## GaAl2N3 in Cm, Cm configuration, 50% heteroatomic pairs
MACE-MPA-0 (machine-learned potential) results
energy per atom referenced to the Cm-ordered phase with 44% unlike pairs: -1.010 meV per atom

## MgZn2O3 in Cm, Cm configuration, 50% heteroatomic pairs
MACE-MPA-0+D3(BJ) (machine-learned potential) results
energy per atom referenced to the Cm-ordered phase with 44% unlike pairs: -0.545 meV per atom

## ordered CdS0.5Se0.5 in Cm, Cm configuration, 50% heteroatomic pairs
PET-OMAD-S (machine-learned potential) results
energy per atom referenced to the Cm-ordered phase with 44% unlike pairs: -0.964 meV per atom

## ordered Al0.5Ga0.5As in Cm, Cm configuration, 50% heteroatomic pairs
PET-OMat-S (machine-learned potential) results
energy per atom referenced to the Cm-ordered phase with 44% unlike pairs: 0.057 meV per atom

## Ga2AlAs3 in Cm, Cm configuration, 50% heteroatomic pairs
DFT (r2SCAN) results
remark: doubtful: it includes the strain energy of another functional's geometry
energy per atom referenced to the Cm-ordered phase with 44% unlike pairs: 0.297 meV per atom

## In3As2Sb in Cm, Cm configuration, 50% heteroatomic pairs
PBE0 results
remark: doubtful: it includes the strain energy of another functional's geometry
energy per atom referenced to the Cm-ordered phase with 44% unlike pairs: -5.764 meV per atom

## ordered Ga0.5Al0.5P in Cm
MACE-MPA-0+D3(BJ) (machine-learned potential) results
energy per atom referenced to the Cm-ordered phase with 44% unlike pairs: -1.335 meV per atom

## Ga3PAs2 in Cm
GFN1-xTB (tight binding) results
energy per atom referenced to the Cm-ordered phase with 44% unlike pairs: 2.415 meV per atom

## CdZn2Te3 in Cm, Cm order with 50% unlike pairs
DFT (PBEsol) results
remark: doubtful: it includes the strain energy of another functional's geometry
energy per atom referenced to the Cm-ordered phase with 44% unlike pairs: -6.484 meV per atom